First-principles data

formula; space group; system; functional; remark; result
B₂Al₄P₅As; P3m1; -; HSE06; without LO-TO splitting; highest Γ-point phonon frequency 730 cm-1
Na2Ca2PAs; P4mm; -; PET-OMat-S (machine-learned potential); -; lowest Γ-point phonon frequency excluding acoustic modes (imaginary reported as negative) -57.14 cm-1
ZnRhF6; R-3; +2.4% biaxial strain in the (0001) plane, other dimensions held; HSE06; -; magnetization M 0.12 μB per atom
ScInGaAl; Pmmm; -; TM; -; density of states within about 0.2 eV of the Fermi energy 0.415 states/eV per atom